DFT results

With r2SCAN, we obtain for ZrMoSi (Pmmn) a plasma energy ħω_p of 3.81 eV, a r.m.s. Fermi speed of 4.34 ×10⁵ m/s, a λ × ρ0 of 15.5 ×10⁻¹⁶ Ω m², a smallest principal plasma frequency of 2.56 eV, a maximum plasma energy ħω_p of 4.33 eV and a product of resistivity and electron mean free path along the most favourable axis of 12.0 ×10⁻¹⁶ Ω m². Calculations on Zr4InC2Se (P-6m2) with r2SCAN yield a plasma energy ħω_p of 3.01 eV, a r.m.s. Fermi speed of 5.63 ×10⁵ m/s, a λ × ρ0 of 30.9 ×10⁻¹⁶ Ω m², a smallest principal plasma frequency of 1.93 eV, a maximum plasma energy ħω_p of 3.42 eV and a product of resistivity and electron mean free path along the most favourable axis of 24.0 ×10⁻¹⁶ Ω m². Calculations on tetragonal La2Ni3AgGe4 (No. 115) with r2SCAN yield a plasma energy ħω_p of 4.48 eV, a r.m.s. Fermi speed of 5.32 ×10⁵ m/s, a λ × ρ0 of 13.3 ×10⁻¹⁶ Ω m², a smallest principal plasma frequency of 3.62 eV, a maximum plasma energy ħω_p of 4.86 eV and a product of resistivity and electron mean free path along the most favourable axis of 11.2 ×10⁻¹⁶ Ω m². Calculations on hexagonal CaPd3Cu2 (No. 191) with r2SCAN yield a plasma energy ħω_p of 4.43 eV, a r.m.s. Fermi speed of 6.04 ×10⁵ m/s, a λ × ρ0 of 15.9 ×10⁻¹⁶ Ω m², a smallest principal plasma frequency of 4.20 eV, a maximum plasma energy ħω_p of 4.86 eV and a product of resistivity and electron mean free path along the most favourable axis of 15.8 ×10⁻¹⁶ Ω m². With r2SCAN, we obtain for Sr3Pt4Ga2 (C2/m) a plasma energy ħω_p of 3.30 eV, a r.m.s. Fermi speed of 5.17 ×10⁵ m/s, a λ × ρ0 of 25.0 ×10⁻¹⁶ Ω m², a smallest principal plasma frequency of 2.36 eV, a maximum plasma energy ħω_p of 4.00 eV and a product of resistivity and electron mean free path along the most favourable axis of 18.0 ×10⁻¹⁶ Ω m². Calculations on cubic ScRuZn4 (No. 216) with r2SCAN yield a plasma energy ħω_p of 2.61 eV, a r.m.s. Fermi speed of 2.37 ×10⁵ m/s and a λ × ρ0 of 22.0 ×10⁻¹⁶ Ω m². Calculations on trigonal MnRhTeO6 (No. 163) with r²SCAN+U yield a plasma energy ħω_p of 1.16 eV, a r.m.s. Fermi speed of 1.39 ×10⁵ m/s, a λ × ρ0 of 54.8 ×10⁻¹⁶ Ω m², a smallest principal plasma frequency of 1.13 eV, a maximum plasma energy ħω_p of 1.21 eV and a product of resistivity and electron mean free path along the most favourable axis of 48.6 ×10⁻¹⁶ Ω m². Calculations on Sc2AlSi2 (P4/mbm) with r2SCAN yield a plasma energy ħω_p of 3.31 eV, a r.m.s. Fermi speed of 4.81 ×10⁵ m/s, a λ × ρ0 of 22.4 ×10⁻¹⁶ Ω m², a smallest principal plasma frequency of 3.28 eV, a maximum plasma energy ħω_p of 3.39 eV and a product of resistivity and electron mean free path along the most favourable axis of 20.7 ×10⁻¹⁶ Ω m². With r²SCAN+rVV10, we obtain for orthorhombic TeSe (No. 63) a plasma energy ħω_p of 8.93 eV, a r.m.s. Fermi speed of 12.4 ×10⁵ m/s, a λ × ρ0 of 8.09 ×10⁻¹⁶ Ω m², a smallest principal plasma frequency of 7.92 eV, a maximum plasma energy ħω_p of 10.52 eV and a product of resistivity and electron mean free path along the most favourable axis of 6.46 ×10⁻¹⁶ Ω m². With r2SCAN, we obtain for LaZrCu2 (P4/mmm) a plasma energy ħω_p of 4.82 eV, a r.m.s. Fermi speed of 4.62 ×10⁵ m/s, a λ × ρ0 of 10.9 ×10⁻¹⁶ Ω m², a smallest principal plasma frequency of 4.39 eV, a maximum plasma energy ħω_p of 5.02 eV and a product of resistivity and electron mean free path along the most favourable axis of 9.81 ×10⁻¹⁶ Ω m². Calculations on hexagonal Pd6Sn2Sb (No. 189) with r2SCAN yield a plasma energy ħω_p of 4.44 eV, a r.m.s. Fermi speed of 7.47 ×10⁵ m/s, a λ × ρ0 of 19.8 ×10⁻¹⁶ Ω m², a smallest principal plasma frequency of 4.38 eV, a maximum plasma energy ħω_p of 4.55 eV and a product of resistivity and electron mean free path along the most favourable axis of 18.9 ×10⁻¹⁶ Ω m². Calculations on tetragonal Ti3VCo2 (No. 123) with r2SCAN yield a plasma energy ħω_p of 3.52 eV, a r.m.s. Fermi speed of 2.74 ×10⁵ m/s, a λ × ρ0 of 12.2 ×10⁻¹⁶ Ω m², a smallest principal plasma frequency of 3.29 eV, a maximum plasma energy ħω_p of 3.63 eV and a product of resistivity and electron mean free path along the most favourable axis of 11.7 ×10⁻¹⁶ Ω m².